DFT results

Calculations on an isolated pair of neutral Li and V atoms (lowest electronic state found, spin-unrestricted) with scalar-relativistic ωB97M-V (remark: unlike r2SCAN's) yield a net number of unpaired spins at a separation of 0.2 Å of 0.00, a net number of unpaired spins at a separation of 0.25 Å of 0.00, a net number of unpaired spins at a separation of 0.3 Å of 0.00, a net number of unpaired spins at a separation of 1.1 Å of 0.00, a net number of unpaired spins at a separation of 1.2 Å of 0.00 and a net number of unpaired spins at a separation of 1.3 Å of 4.
With scalar-relativistic MP2, we obtain for the scandium–molybdenum neutral-atom pair in isolation (lowest unrestricted SCF solution located) (remark: unlike r2SCAN's) a net number of unpaired spins at a separation of 0.4 Å of 3.
With scalar-relativistic r2SCAN, we obtain for an isolated pair of neutral B and Rb atoms (lowest electronic state found, spin-unrestricted) a net number of unpaired spins at a separation of 0.9 Å of 2, a net number of unpaired spins at a separation of 1 Å of 2, a net number of unpaired spins at a separation of 1.1 Å of 2, a net number of unpaired spins at a separation of 1.2 Å of 2, a net number of unpaired spins at a separation of 1.3 Å of 2 and a net number of unpaired spins at a separation of 1.4 Å of 2.
With scalar-relativistic r2SCAN, we obtain for the selenium–ruthenium neutral-atom pair in isolation (lowest unrestricted SCF solution located) a net number of unpaired spins at a separation of 0.8 Å of 2, a net number of unpaired spins at a separation of 0.9 Å of 2, a net number of unpaired spins at a separation of 1 Å of 2, a net number of unpaired spins at a separation of 1.1 Å of 2, a net number of unpaired spins at a separation of 1.2 Å of 2 and a net number of unpaired spins at a separation of 1.3 Å of 0.00.
With scalar-relativistic CCSD(T), we obtain for the zirconium–indium neutral-atom pair in isolation (lowest unrestricted SCF solution located) (remark: less sure, as one determinant describes the pair poorly; unlike r2SCAN's) a net number of unpaired spins at a separation of 2.6 Å of 3.
Calculations on an isolated pair of neutral Cl and Cd atoms (lowest electronic state found, spin-unrestricted) with scalar-relativistic r2SCAN (remark: the basis may hold a barely bound electron too tightly) yield a net number of unpaired spins at a separation of 0.45 Å of 1.
With scalar-relativistic CCSD(T), we obtain for an isolated pair of neutral Br and Ta atoms (lowest electronic state found, spin-unrestricted) (remark: less sure, as one determinant describes the pair poorly; unlike r2SCAN's) a net number of unpaired spins at a separation of 1.8 Å of 2, a net number of unpaired spins at a separation of 2 Å of 2 and a net number of unpaired spins at a separation of 2.2 Å of 2.
With scalar-relativistic r2SCAN, we obtain for an isolated neutral Y atom (most stable state found in spin-polarized calculations) a net number of unpaired spins of 1 and a highest occupied orbital energy of -3.20 eV.